With GGA-PBEsol, we obtain for SnZnTe2 (Cm, No. 8) a bulk elastic modulus of 46 GPa.